compound  symmetry  system  theory  linear thermal expansivity α averaged over 300–1200 K in molecular dynamics with a DFT-corrected ML force field [10⁻⁶/K]
SnVO4  No. 109  temperature: 1200  PET-OMat corrected by r²SCAN, by classical dynamics  9.4
Ca2HfO4  Pbam  -  PET-MAD corrected by r²SCAN, by classical dynamics  12.7